Computed values

HSE06-D3(BJ)//r²SCAN+rVV10 gives the reaction N2H4 → NHNH2* + H* (dissociative adsorption) on clean a-InGaZnO4 slab (lateral cell size 1.16 nm²) (remark: r2SCAN+rVV10 missed its lab check on barriers; a lower path may exist; one patch of a glass that a learned potential made) an energy barrier relative to the adsorbed reactants of 1.14 eV, an energy of the activated complex with the isolated reactants taken as zero of -0.93 eV and an Ea,rev of 0.29 eV.
a mean-field microkinetic model on RPBE//rev-vdW-DF2 (worse than guessing on published processes) predicts that thermal ALD of CoAl on Al/Co-terminated CoAl(110) from Co(Me-amd)2, then Al(N(CH3)2)3, then H2 (doses: 10 Pa for 2 s then 100 Pa for 10 s then 100 Pa for 10 s, with 5 s purges, Me-amd: N,N'-dimethylacetamidinate) (remark: this model missed its lab check; the model has no sink for the precursor's carbon, so any that stays limits growth; no growth of CoAl, with solid AlN favoured; that may be false, as this functional puts deposition too far uphill) has a net growth per cycle of cobalt at a deposition temperature of 100 °C of 0.033 atoms/nm² and a net growth per cycle of cobalt at a deposition temperature of 200 °C of 0.014 atoms/nm².
HSE06 predicts that Ga on Al's site next to a vacancy of Al in theta-Al2O3 (C2/m) (charge -2, spin 1/2, on the Al site with 4 O at a mean 1.77 Å and the Al site with 4 O at a mean 1.77 Å, about C1 symmetry, nucleus: Al with 6 O at 1.85 to 2.02 Å, 1.9 Å from the atom with the most spin) (remark: the isotropic part lacks core polarization) has a ²⁷Al isotropic hyperfine coupling constant of -23.7 MHz and an axial part b of the aluminum-27 hyperfine interaction (A∥ = A_iso + 2b) of 1.18 MHz.
HSE06+D3(BJ) predicts that a near-interface V_O–H defect in an a-HfO2/ML MoS2 stack (1.1 angstroms inside the HfO2 (amorphous) from interface 1) (remark: one site in one model; the passivant doesn't stay bonded at the defect) has a M_tot (spin) for charge state +2 of 1 μ_B, a nearest-neighbor distance of the H atom, to S, charge state +2 of 1.347 Å, an IAO charge on the hydrogen atom (q = +2) of 0.12 e and a largest atomic Hirshfeld spin population, on Mo, charge state +2 of 0.34 μ_B.
r2SCAN predicts that an In atom (bonded to 6 O; 3.61 Å from the defect) at an O vacancy holding one H (charge -1; as H on metal; the missing O was bonded to 1 In, 1 Ga and 1 Zn; nearest metals In at 1.9 Å, Ga at 2.0 Å, Zn at 2.4 Å, In at 2.5 Å and Ga at 3.0 Å) in amorphous 3:2:1 indium-gallium-zinc oxide (remark: such values missed their lab check, which had only other elements; a learned potential made the glass; it may ionize in a larger cell; metals trap two of the electrons, and in HSE06 such forms are almost never as stable as charge +1; includes a lasting rearrangement of the glass) has a quadrupole coupling constant C_Q of ¹¹⁵In of 159 MHz and a quadrupolar asymmetry parameter ηQ of 0.38.
PBEsol (partly with r²SCAN force constants) + T-matrix gives an As_{N} center in wurtzite AlN (uncharged) (remark: not checked against measurements) a minimum resonant phonon-scattering frequency, sharp or broad, from the phase shifts δ(ω) of 3.6 THz.
ωB97M-V/SMD//B3LYP-D4 with no outer waters predicts that the [Co(C3H4N2)(OH)(H2O)4]2+ cation in aqueous media (octahedral, singlet, ligand bound by 1 ring N, protonated at ring N; ligand, in any protonation state: imidazole) has an IAO partial charge of Co of 1.45 e, an intrinsic atomic orbital charge on the imidazole ligand of 0.33 e, an OH ligand charge (IAO) of -0.54 e, an IAO charge per coordinated H2O (avg.) of 0.19 e and an IAO charge on the most positive H of 0.450 e.
r2SCAN gives an In atom (bonded to 6 O; to 5 O without the defect; 3.37 Å from the defect) at interstitial H (charge +1; as a hydroxyl; nearest metals Zn at 2.5 Å, In at 2.6 Å, In at 2.7 Å, In at 2.9 Å and In at 3.1 Å) in a-In-Zn-O (cation ratio In:Zn = 5:1) (remark: not checked against measurements; a learned potential made the glass; without the cell's charged background, about 0.2 eV higher per unit of positive charge; with the core hole its sign may differ) an In 1s binding energy shift in the initial-state approximation, relative to the In mean in the pristine film of 0.11 eV and an initial-state ΔBE(In 1s) vs. the same atom without the defect of -0.19 eV.
r²SCAN + defect scattering theory gives the N_{i}–V_{Al} center in Al3Ni (Pnma) (V_Al on the 8d site) (remark: not checked against measurements; only metastable, as the same atoms are lower as a pair) an orientationally averaged specific residual resistivity (dilute limit) of 46.1 μΩ cm per at.%, a Δρ0,a/c in the dilute limit of 51.2 μΩ cm per at.%, a residual resistivity increase per at.% of defects along [010], dilute limit of 39.4 μΩ cm per at.% and an out-of-plane (c-axis) residual resistivity per at.%, dilute limit of 47.8 μΩ cm per at.%.
HISS gives interstitial carbon close to the interface of nitridated SiO2 on the polar faces of 4H-SiC (5.9 Å into the 4H-SiC from interface 1, the Si face, (0001), of 4H-SiC against nitrided SiO2, bonded to 1 C + 2 Si at charge +2, bonded to 1 C + 3 Si at charge -2) (remark: one site in one model; its rebonding leaves an atom further out short of a bond; the same calculation in HSE06 missed its lab check) a thermodynamic charge-state transition energy (0/-1) measured from the valence band top of 4H-SiC of 2.82 eV and a thermodynamic charge-state transition energy (-1/-2) measured from the valence band top of 4H-SiC of 2.97 eV.
B3LYP-D4/C-PCM gives the second intermediate in the cleavage of the Si–Ge bond of the SiGe cluster model SiH(GeH3)(SiH3)-GeH3 by OH⁻ in aqueous solution (3 further explicit waters, etchant at 1 mol/L, associative path; at this point: with the bond broken and a new group on the center) an interatomic distance r(Si-Ge) for the bond to the departing group of 4.127 Å, a length of the new Si-O bond of 1.677 Å and an angle of the new bond relative to the bond to the leaving group of 48 °.
HSE06-D3(BJ)//r²SCAN+rVV10 predicts that the etch step (*Ge)(*GeH)2Ge• + XeF2(g) → (*Ge)(*GeH)2GeF + XeF(g) (the dangling bond taking F from XeF2) on (110) surface of germanium with every outermost atom terminated by a single hydrogen atom (1.36 nm² slab model) (remark: not checked against measurements; other bonds change too) has a reaction energy ΔEr (free reactants → free products) of -2.39 eV, a reaction energy from separated reactants to adsorbed products of -4.69 eV and an E_des of the gaseous product of 2.30 eV.